hydroxylated α-cristobalite SiO₂(101) (single silanols, 4.9 OH/nm²), surface O atom (bonded to H and Si, and to Sn of the adsorbate; donating an H bond to O; 0.1 Å below the adsorbate-free surface's top heavy atom) beside the adsorbed product of the step Sn-O-H* + Hf(NMe2)4 → Sn-O-Hf(NMe2)3* + HNMe2 (earlier: SnCl4 binds at O-H and loses Cl as HCl, then H2O replaces the grafted group's Cl with OH, releasing HCl (three times)), surface coverage 0.61 nm⁻² | r²SCAN ΔSCF on r²SCAN+rVV10 geometries (remark: its lab check passed, but had no case like this; the product may have lower forms) | O 1s binding energy (referenced to the vacuum level of the adsorbate-free surface, calibrated to one measured line) 539.39 eV | XPS chemical shift of O 1s from the substrate component 1.42 eV | initial-state component of the O 1s binding energy shift with respect to the substrate line 1.60 eV | ΔBE_final(O 1s) vs. substrate peak -0.18 eV